Simulation summary

ferroelectric orthorhombic zirconia, F_O center, 4a Wyckoff site, 3 Zr + 1 O neighbours at a mean 2.23 Å, growth conditions most favourable to the defect, Δμ_F = -4.95 eV, Δμ_O = -5.37 eV | r²SCAN with HSE06 band edges (remark: not checked against measurements) | formation energy with Fermi level at valence band top (charge +1) -4.25 eV | formation energy with Fermi level in mid gap -1.50 eV